Calculated properties

r²SCAN gives Sc2NiIr5B2 (P4/mbm) a first-neighbor distance r(Ir–B) of 2.17 Å, a first-neighbor distance r(Ni–Ir) of 2.59 Å and a first-neighbor distance r(Sc–B) of 2.60 Å. r²SCAN+U predicts that Li2Cu3(SeO3)2(SeO4)2 (C2/c) has a first-neighbor distance r(Se–O) of 1.64 Å, a first-neighbor distance r(Cu–O) of 1.90 Å and a first-neighbor distance r(Li–O) of 1.98 Å.